DFT results

Compound; Case; Functional; Remark; Minimum principal strain of the electrode matched to the film (tensile positive) [%]; Higher principal misfit strain in the electrode fitted to the film (+ tensile, − compressive) [%]
a shorted capacitor of tetragonal (P42/nmc) HfO2 (100) between Si-ended CoSi2(001) electrodes; 8 cation planes thick, clamped to the polar phase's lattice, pseudocubic indices, fourfold axis in the plane along the polar phase's long axis, fluorite-type CoSi2 strained to fit the film, abrupt single-domain model; r2SCAN+rVV10; not checked against measurements; -5.6; -1.6
a shorted capacitor of tetragonal (P4mm) PbTiO3 (001) between SrO-ended SrRuO3(001) electrodes; 25 cation planes thick, ending in TiO2, cubic perovskite SrRuO3 strained to fit the film, abrupt single-domain model; r2SCAN+rVV10; not checked against measurements; -1.0; -1.0
wurtzite AlN(0001) thin-film capacitor with its top and bottom Pt(111) electrodes shorted together; 8-cation-plane slab, fcc Pt epitaxially strained to the slab, atomically abrupt contacts, no domain walls; r2SCAN+rVV10; not checked against measurements; -3.5; -3.5
short-circuited Ru(0001)/Pca2_1-Hf0.5Zr0.5O2(111)/Ru(0001) heterostructure; 6 cation planes thick, ordered alloy, at +1% biaxial strain, hcp Ru strained to fit the film, abrupt single-domain model, polarization counted from cubic fluorite; r2SCAN+rVV10; not checked against measurements; 0.9; 3.6